## As1 P1 S6 Ta2 (Cm)
PBE+D3(BJ) results
DOS near EF (about ±0.2 eV): 0.510 states/eV per atom

## Br6 Cs3 La1 (Fm-3m)
r²SCAN results
ρ: 3.355 g/cm3
mean NN distance: 3.277 angstrom
cell parameter a: 12.63 angstrom
mean bond length between the La site and its 6 nearest neighbours: 2.919 angstrom

## ZrFeH2 (Cmmm)
GGA-PBEsol results
net magnetic moment μ: 0.06 μB per atom

## SnGeSe2 (R-3m)
GGA-PBE results
mean atomic volume: 25.1 Å^3/atom